Computed values

According to HISS, V_O defect in the interface region of a-Al2O3 on a-InGaZn4O7 (6.4 Å from interface 1 on the amorphous InGaZn4O7 side) (remark: one site in one model; a metastable level in HSE06; the same calculation in HSE06 missed its lab check) has a transition level above valence band of amorphous InGaZn4O7 (+1/0) of 2.29 eV. According to r2SCAN on r2SCAN+rVV10 geometries, an N atom (bonded to 3 Si, and to Si of the surface) of intact adsorbed trisilylamine on bare Si(100) slab with p(2×2) dimer buckling (areal coverage of 0.85 per square nanometer) (remark: at best metastable, as a reacted form is lower) has a Bader charge of N (ground state) of -2.35 e, a Bader charge of N (with the core hole, counting its charge) of -1.81 e and an adsorbate's gain of Bader electrons with the core hole (which overstates the charge transfer) of 0.29. At the r2SCAN+rVV10 level, lone gold atom on a free-standing one-layer 1T-ZrS2 membrane with two S vacancies, one in each face and as near each other as possible (remark: this method missed its lab check; the empty opening is metastable) shows a binding energy (at its deepest site, against the free atom, positive if bound) of 4.42 eV, an energy relative to the free atom (at the transition state for passing through) of -3.15 eV, an energy relative to bulk Au (at its deepest site) of -0.60 eV, an energy relative to bulk Au (at the transition state for passing through) of 0.67 eV, an energy relative to an adatom on the pristine sheet (at its deepest site) of -2.78 eV and an energy relative to an adatom on the pristine sheet (at the transition state for passing through) of -1.51 eV. According to DFT (r2SCAN), a Zn atom (bonded to 4 O; 3.51 Å from the defect) at an O vacancy (charge 0; the missing O was bonded to 2 In and 2 Zn; nearest metals Zn at 1.7 Å, In at 1.8 Å, In at 2.1 Å, Zn at 2.9 Å and Zn at 3.5 Å) in amorphous InZnO_x (In/Zn = 1/2) (remark: not checked against measurements; a learned potential made the glass; it may ionize in a larger cell; with the core hole its sign may differ) has an initial-state Zn 1s binding-energy shift (relative to its element's mean in the defect-free film) of -0.15 eV and an initial-state Zn 1s binding-energy shift (relative to the same atom without the defect) of -0.12 eV.